{"formula": "(010)-oriented Co2 Ge2 La2 N1 surface", "sg": "C2/m", "case": "5.9 Å slab", "xc": "DFT (PBEsol)", "near-Fermi-level density of states (DOS, window half-width ≈ 0.2 eV) [states/eV per atom]": 0.919}
{"formula": "(111)-oriented L12 Pt3In surface", "sg": "Pm-3m", "case": "9.2 Å slab", "xc": "DFT (PBEsol)", "near-Fermi-level density of states (DOS, window half-width ≈ 0.2 eV) [states/eV per atom]": 0.926}
{"formula": "(11-20)-oriented Fe1 Ge2 Y1 surface", "sg": "R-3m", "case": "6.0 Å slab", "xc": "DFT (PBEsol)", "remark": "not the ground state", "near-Fermi-level density of states (DOS, window half-width ≈ 0.2 eV) [states/eV per atom]": 0.898, "spin polarisation near the Fermi level [%]": -41.49, "maximum spin magnetic moment on a single atom [μB]": 2.097}
{"formula": "CuIn", "case": "(10-10) film, about 11 Å thick", "xc": "DFT (r2SCAN)", "near-Fermi-level density of states (DOS, window half-width ≈ 0.2 eV) [states/eV per atom]": 0.408}